First-principles data

Ta5NbN3 (Cm), +2% biaxial strain in the (001) plane by DFT (r2SCAN) → longest Ta bond length in the first coordination shell 2.185 angstrom, lattice strain perpendicular to the (001) planes -1.601 %
WTaIrPt (Pmm2, No. 25), pressurized to 8 GPa by DFT (r2SCAN) → longest Ta bond length in the first coordination shell 2.838 angstrom, (V − V_0)/V_0 -2.425 %
HfTa (Cmmm, No. 65) by DFT-PBE → longest Ta bond length in the first coordination shell 2.969 angstrom
TiTaVSi₆ (P2, No. 3), -2% (001) biaxial strain by DFT (r2SCAN) → longest Ta bond length in the first coordination shell 2.700 angstrom, lattice strain perpendicular to the (001) planes 0.825 %
Ta₂Nb₄AsP₅ (Imm2, No. 44), +2% [001] uniaxial strain by DFT (r2SCAN) → longest Ta bond length in the first coordination shell 2.596 angstrom, mean transverse normal strain -0.493 %
TaNbO2S2 (Cm), +1.6% biaxial strain in the (100) plane by PBE+D3(BJ) → longest Ta bond length in the first coordination shell 2.137 angstrom, lattice strain perpendicular to the (100) planes -0.764 %
HfTa₂C₃ (Immm, No. 71), +0.75% (001) biaxial strain by DFT-PBEsol → longest Ta bond length in the first coordination shell 2.261 angstrom, lattice strain perpendicular to the (001) planes -0.416 %
CuTaS₃ (Pnma, No. 62), +2% (001) biaxial strain by DFT-PBEsol → longest Ta bond length in the first coordination shell 2.774 angstrom, lattice strain perpendicular to the (001) planes -1.524 %
KLiTa₂O₆ (Pmm2, No. 25) by DFT-PBE → longest Ta bond length in the first coordination shell 2.164 angstrom
Ti₄Ta₃VC₈ (C2/m, No. 12), +2.4% [001] uniaxial strain by DFT (r2SCAN) → longest Ta bond length in the first coordination shell 2.224 angstrom, mean transverse normal strain -0.480 %
tantalum(V) oxide (Ta₂O₅) (Cmmm, No. 65) by DFT-PBE → longest Ta bond length in the first coordination shell 2.223 angstrom
Ta₂W₃Ge₅Si₅ (Cm, No. 8), -3.6% [010] uniaxial strain by DFT-PBEsol → longest Ta bond length in the first coordination shell 2.751 angstrom, mean transverse normal strain 0.524 %
Cs₂AgTaS₄ (Fddd, No. 70) by DFT-PBEsol → longest Ta bond length in the first coordination shell 2.289 angstrom
TaNb₇C₄N₄ (C2, No. 5), +2.4% (001) biaxial strain by DFT (r2SCAN) → longest Ta bond length in the first coordination shell 2.267 angstrom, lattice strain perpendicular to the (001) planes -1.794 %
TaNbO₅ (Pm, No. 6), +3% (001) biaxial strain by DFT-PBEsol → longest Ta bond length in the first coordination shell 2.124 angstrom, lattice strain perpendicular to the (001) planes -1.780 %
Ta₃VS₁₀ (Pmm2, No. 25), pressurized to 1 GPa by DFT-PBE → longest Ta bond length in the first coordination shell 2.655 angstrom, (V − V_0)/V_0 -1.188 %